Computed values

ZnGe8S in No. 44 by DFT-HSE06 -> calculated Eg^dir 0.82 eV